DFT results

the monoclinic FeNiB2(010) surface (P2_1/m) (9.0 Å slab) was studied in PBEsol, where its surface energy equals 3.26 J m-2.
Within HSE06+D3(BJ), Cl substituting for Se (site 2 of 3) in V2Sn2S5Se3 (Pm) (1 in 6) is found to have a total spin moment m_s of the cell of 5 μ_B and a maximum local spin moment of 1.560 μ_B.
Within PBEsol+D3(BJ), monoclinic MgCd4S3TeSe (Pm) (remark: doubtful: it includes the strain energy of another functional's geometry) is found to have an E_f of -0.62 eV/atom.
the monoclinic Pb3Sn2Se2Te3(100) surface (C2/m) (6.4 Å slab) was studied in r2SCAN, where its mean distance to the closest neighbouring atom equals 2.916 angstrom, its height difference between the highest and lowest nuclei in the film equals 5.501 angstrom and its minimum distance between any two atoms equals 2.871 angstrom.